compound, space group, case, functional, remark, result
reaction Ru(tmm)(CO)* → Ru(tmm)* + CO* on Ru(10-15), -, tmm: trimethylenemethane, r²SCAN+rVV10//rev-vdW-DF2, this method puts whole depositions too far uphill, "reaction energy relative to isolated adsorbed species, without coadsorbate interactions -0.03 eV"
HfSiO4, I4_1/amd, "Y(Hf)-H(i) complex, charge 0, C1 symmetry, local vibrational mode: the 2nd highest of 4, a bend or wag of H across its bond to O", PBEsol at r²SCAN's lattice, -, harmonic frequency 1157 cm⁻¹
gas-phase dissociative electron attachment e⁻ + MoMeF2 → MoF2 + CH3⁻, -, -, PBE0-D3(BJ)//ωB97X-D3(BJ), not checked against measurements, 0 K thermochemical threshold energy 2.69 eV
"amorphous Si2N2O with 1.7 NH2, 3.4 OH and 3.4 NH per nm²", -, "O atom (in C2H4O; bonded to C, and to Si of the surface) of reacted MeCHO (turned into C2H6NO (with NH2 from the slab, on Si)), coverage 0.85 per nm²", PBEsol ΔSCF on r²SCAN+rVV10 geometries, "not checked against measurements; one small patch, and a learned potential made the glass; the surface is metastable, as it has a lower form; other products may be lower", core-level O 1s binding-energy shift (relative to O bonded to C in gaseous MeCHO) -1.33 eV
"first transition state in the aqueous cleavage of the Si-O bond of Si(OH)-O at a corner of the cage Si4O6, whose other corners bear H (a cluster model of SiO2) by F⁻", -, "3 further explicit waters, etchant at 1 mol/L, associative path; at this point: Si-F forms", ωB97M-V/SMD//B3LYP-D4, -, Si–O(leaving group) Wiberg bond index 0.68; IAO charge on the central Si atom 1.91 e; intrinsic atomic orbital (IAO) charge of the departing oxygen -1.01 e; forming-bond Si–F Wiberg index 0.14
appearance of Cl⁺ from gaseous SiHFClI under electron impact (co-products: SiHFI + 2 e⁻), -, -, r²SCAN-D4//ωB97X-D3(BJ), not checked against measurements, 0 K thermochemical threshold energy 17.66 eV
low-cristobalite SiO2 (101) facet terminated by single silanols at 4.9/nm², -, "Cl atom (in Cl3Zr; bonded to Zr; accepting an H bond from O; one of 3 alike) of the adsorbed product of the step O-SiMe3* + ZrCl4 → O-ZrCl3* + SiMe3Cl (earlier: SiMe3(NMe2) binds at O-H and loses NMe2 as HNMe2), at a coverage of 0.61/nm²", PBEsol ΔSCF on r²SCAN+rVV10 geometries, not checked against measurements; the product may have lower forms, Cl 2p3/2 core-electron binding energy shift (ΔCEBE) relative to Cl bound to Zr in an isolated ZrCl4 molecule -1.25 eV
low-density amorphous structure of InGaZnO4 at 5.53 grams per cubic centimetre, -, "O atom (bonded to 2 In and 1 Zn; 2.25 Å from the defect) at an O vacancy holding one H (charge -1; as H on metal; the missing O was bonded to 3 In and 1 Zn; nearest metals In at 1.7 Å, Zn at 2.0 Å, In at 2.5 Å, In at 2.7 Å and In at 2.8 Å)", r2SCAN, "such values missed their lab check; a learned potential made the glass; it may ionize in a larger cell; metals trap two of the electrons, and in HSE06 such forms are almost never as stable as charge +1; the sign means little, as η is near 1", C_Q (e²qQ/h) of ¹⁷O -3.02 MHz; asymmetry parameter η of the electric field gradient tensor 0.94
amorphous Ta2O5 surface with an OH density of 4.7 nm⁻², -, "reaction C4H9S* + H2 → BuSH + H* at a full inhibitor layer of butanethiol (bound by BuSH + OH* → C4H9S* + H2O; 3.1 per nm²), 10 Pa gas pressure, 1.27 nm² cell", transition-state theory on HSE06-D3(BJ)//r²SCAN+rVV10, r2SCAN+rVV10 missed its lab check on layers' densities and losses; one patch of a glass that a learned potential made; the slab has a lower form, "log10(r_net / s⁻¹) per site at 150 °C, competing reactions neglected -11.8; log10(r_net / s⁻¹) per site at 250 °C, competing reactions neglected -9.0; log10(r_net / s⁻¹) per site at 350 °C, competing reactions neglected -7.2; log10(r_net / s⁻¹) per site at 450 °C, competing reactions neglected -5.9"
P21/c HfO2 with 12.5% of the cations replaced by La and 12.5% by Nb, -, "zero stress, one Hf24La4Nb4O64 special quasirandom structure (SQS)", LDA, not checked against measurements, average high-frequency dielectric constant ε∞ 5.28
amorphous HfO2 surface with an OH density of 6.7 nm⁻², -, "reaction O-H* + Hf(MeCp)2Me(OMe) → O-Hf(MeCp)2(OMe)* + CH4 (Hf(MeCp)2Me(OMe) = methoxo(methyl)bis(methylcyclopentadienyl)hafnium) at a full inhibitor layer of bis(dimethylamino)dimethylsilane (bound by SiMe2(NMe2)2 + H* → SiC4H12N* + C2H7N; 1.7 per nm²), less one molecule per cell,, 10 Pa gas pressure, 1.19 nm² cell", transition-state theory on r²SCAN+rVV10, not checked against measurements; a spectator ligand has slipped on or left its metal; one patch of a glass that a learned potential made; with estimated vibrations, "log10(r_net / s⁻¹) per site at 150 °C, competing reactions neglected -8.7; log10(r_net / s⁻¹) per site at 250 °C, competing reactions neglected -7.4; log10(r_net / s⁻¹) per site at 350 °C, competing reactions neglected -7.0"
Y2CdGe2, P4/mbm, r2SCAN structure, r²SCAN + Boltzmann transport with a constant relaxation time, this method missed its lab check on Hall coefficients for a constant mean free path; a component's sign depends on the scattering that is assumed, "295 K ordinary Hall coeff. (low field, B along a, − for electrons, + for holes) 1.05 ×10⁻¹⁰ m³/C; ordinary Hall coefficient R0 in the low-field limit (T = 295 K, H ∥ c, negative for electrons) 26.9 ×10⁻¹⁰ m³/C; orientationally averaged weak-field ordinary Hall coefficient at 295 K 9.66 ×10⁻¹⁰ m³/C"
OH-terminated amorphous Al2O3 (7.2 OH nm⁻²), -, "C atom (bonded to 2 O and C) of intact adsorbed acetic acid, at a coverage of 0.90/nm²", r²SCAN+rVV10, "one small patch, and a learned potential made the glass; the surface is metastable, as it has a lower form", shortest C–O bond length 1.25 angstrom; maximum bond distance r_max(C–O) 1.29 angstrom; C–C bond length 1.49 angstrom; z − z(top heavy atom of the adsorbate-free surface) 1.0 angstrom
β-Si3N4(0001) with 6.0 NH2 and 6.0 NH per nm², -, "etch step (*N)2(*NH)Si(OH) + HCl(g) → (*N)2(*NH)SiCl + H2O(g) (HCl replacing OH), 1.50 nm² cell", r²SCAN+rVV10, -, "E_HOMO − E_vac of the slab before reaction -4.49 eV; E_LUMO (slab, before reaction, vs. vacuum) -0.58 eV; Δμz per cell (TS − initial surface, z pointing out of the surface) -0.21 e Å"
non-crystalline In2O3, -, "O atom (bonded to 3 In; 2.87 Å from the defect) at an O vacancy (charge 0; the missing O was bonded to 3 In; nearest metals In at 1.5 Å, In at 2.0 Å, In at 2.3 Å, In at 3.4 Å and In at 3.6 Å)", r2SCAN, not checked against measurements; a learned potential made the glass; it may ionize in a larger cell; with the core hole its sign may differ, O 1s BE shift (initial state only) vs. mean O BE of the defect-free film -0.11 eV; change in the atom's initial-state O 1s binding energy on introducing the defect 0.00 eV
"wz-AlN:Mg,Ti with 16.7% Mg and 16.7% Ti as percentages of all cation sites", -, "(0001) film, +2% epitaxial strain, one Al32Mg8Ti8N48 SQS supercell", HSE06 on r²SCAN+rVV10 geometries, this method missed its lab check, theoretical bandgap (counting any defect levels) 2.71 eV
hydrolysis of the Si–Cl bond of Si(OH)3-Cl in water, -, "extra explicit H2O: 3, medium: pure water, mechanism: associative", ωB97M-V/C-PCM//B3LYP-D4, this method missed its lab check, ΔG‡ at 25 °C (maximum rise in G from the reactants or any prior minimum) 40.1 kJ/mol; log10 of the pseudo-first-order Eyring rate constant per bond in s⁻¹ at 25 °C in pure water 5.8
capture of a free electron by vapor-phase Si2H5(NiPr2) with dissociation to NiPr2⁻ + Si2H5, -, parent molecule: (diisopropylamino)disilane, B2GP-PLYP-D3(BJ)//ωB97X-D3(BJ), not checked against measurements, 0 K thermochemical threshold energy 2.88 eV
solution-phase equilibrium HO2⁻ + [Zn(H2O)6]²⁺ ⇌ [Zn(HO2)(H2O)5]⁺ + H2O (solvent: water), -, "ligand, in any protonation state: peroxide", r²SCAN-D4/SMD//B3LYP-D4 with no outer waters, the same calculation in ωB97M-V/SMD missed its lab check; the method's mean absolute error on like measurements is 8.8 log units, log10 of the association constant at 25 °C 10.8
B at the coincidence interface between Ir(111) and bilayer graphene, -, "most stable site, one solute atom per 0.83 nm², matched at 13:16 surface cells, rotated by 13.9°, graphene strained by -0.5% and -0.5%", r²SCAN+rVV10, "an idealized interface, with no sites tried inside the graphene", closest B-Ir separation at the solute atom 2.01 angstrom; closest B-C separation at the solute atom 2.32 angstrom; Bader partial charge of the B impurity atom 0.50 e; volume of the Voronoi polyhedron around the B solute 13.3 Å^3
OSG (SiCOH) with a Si-CH2-Si to Si-O-Si ratio of 1:3 (Si32C16O48H32 cell), -, "reaction Si-O + H2O → Si-OH + H-O of one molecule with one Si-O bond, attack on Si bonded to 4 O, cleaving one 1.62 Å bond to O that bridges 2 Si at 162°, site chosen for low product energy", r²SCAN on r²SCAN+rVV10 geometries, "barely checked against measurements; the glass is a bond-switching model; probably about 0.2 eV too low, to judge by coupled cluster on molecules", ΔE‡ (relative to the separated gas molecule and glass) 1.08 eV; activation energy Ea from the lowest-energy pre-reaction state at the bond 1.32 eV
"the aqueous conversion of [Hg(C3H4N2)(OH)(H2O)]⁺ (T-shaped, singlet, ligand bound by 1 ring N, protonated at ring N) to [Hg(C3H4N2)(OH)]⁺ (linear, singlet, ligand bound by 1 ring N, protonated at ring N)", -, "balanced by liquid water; ligand, in any protonation state: pyrazole", LC-ωPBE-D3(BJ)/SMD//B3LYP-D4 with no outer waters, not checked against measurements, standard free energy change ΔG° at 25 °C -7.0 kJ/mol
monoclinic (P21/c) Hf0.5Zr0.5O2 with Y on 6.25% of the cation sites and compensating vacancies on 1.56% of the O sites, -, "clamped to the polar phase's (111) plane at +2% biaxial strain, in its own lowest orientation, one quasi-random Hf15Zr15Y2O63 cell", r2SCAN, not checked against measurements, shortest axis of the pseudocubic unit cell 4.998 angstrom; intermediate-length cell edge in the pseudocubic setting 5.157 angstrom; longest pseudocubic lattice parameter 5.336 angstrom
BH2 adsorbed on Mo(110) precovered with 10.7 O per nm², -, 1.12 nm² cell, rev-vdW-DF2, "this method missed its lab check on clean surfaces; the layer rearranges into a higher form than its reference, and a lower one may exist; the layer has a lower arrangement that the search missed", ΔEf [BH3(g)/H2(g) reference] -1.91 eV; adsorption energy relative to that on the clean surface (positive = destabilized) 0.55 eV
zinc-blende GeSi, F-43m, Mn(Ge), HSE06, -, "nearest-neighbour Mn–Si distance, charge state 0 2.43 angstrom; displacement of Mn from the lattice site in charge state 0 0.02 angstrom; nearest-neighbour Mn–Si distance, charge state -1 2.41 angstrom; displacement of Mn from the lattice site in charge state -1 0.05 angstrom; nearest-neighbour Mn–Si distance, charge state -2 2.38 angstrom; displacement of Mn from the lattice site in charge state -2 0.13 angstrom"
the gas-phase dissociative electron attachment e⁻ + BH2(PH3) → BH(PH3)⁻ + H, -, -, ωB97M-V//ωB97X-D3(BJ), not checked against measurements, 0 K thermochemical threshold energy 3.82 eV
gaseous Zn(CH2Ph), -, name: (benzyl)zinc, ωB97M-V//ωB97X-D3(BJ), not checked against measurements, adiabatic ionization energy 6.81 eV
a Si dangling bond (backed by two Ge and one O) near the interface of HfO2/SiO2 on Si0.75Ge0.25(001) strained to Si, -, "0.4 Å into the Si0.75Ge0.25 from interface 4, the lower (001) face of Si0.75Ge0.25 against SiO2, total charge 0, reaction: among the atoms of Si-Cl + H2O, a step that breaks Si-Cl and forms Si-O, Hf-Cl and Cl-H", r²SCAN + transition-state theory with a kT/h prefactor, one path at one site in one model; a more direct path may be much lower; not checked against measurements, "log10(k_reverse [s⁻¹]) at 125 °C, incl. ZPE -5.6; log10(k_reverse [s⁻¹]) at 400 °C, incl. ZPE 2.2"
combined attack of HF(aq) and H3O⁺(aq) that cleaves the Si–N bond in silicon nitride modeled as the cluster Si(NHSiH3)2(OH)-NHSiH3, -, "with 3 extra water molecules treated explicitly, 1 mol L⁻¹ preassembled etchant, via an associative pathway", PBE0-D3(BJ)/SMD//B3LYP-D4, this method missed its lab check, "ΔG of the reactant complex vs. separated reactants (25 °C) 5.7 kJ/mol; Gibbs free energy of the first transition state (Si-F bond formation and 2 H transfers) relative to the separated reactants at 25 °C 35.9 kJ/mol; Gibbs energy change from the separated reactants to the first intermediate (adduct) at 25 °C -9.6 kJ/mol; ΔG of TS2 vs. separated reactants (H transfer, 25 °C) -12.4 kJ/mol; ΔG(IM2) relative to isolated reactants (adduct, T = 25 °C) -24.9 kJ/mol; ΔG‡ for Si-N bond cleavage via TS3 measured from the separated reactants at 25 °C -2.4 kJ/mol"
diamond (C), -, "Pd(C), defect charge of +2", PBEsol, "from a small supercell, whose images affect the defect strongly", isotropic on-site force constant of Pd 38.3 eV/Å²
isolated neutral Cu–In atom pair, -, "lowest-lying state found, measured from the free-atom dissociation limit", scalar-relativistic ωB97M-V, not checked against measurements, interaction energy ΔE_int at 2.2 Å -1.485 eV
gaseous MoCl4(NEtMe), -, name: tetrachloro(ethylmethylamido)molybdenum, ωB97M-V//ωB97X-D3(BJ), not checked against measurements, vertical first electron affinity 2.96 eV; adiabatic electron affinity EA_ad 3.69 eV; VDE of the anion 3.89 eV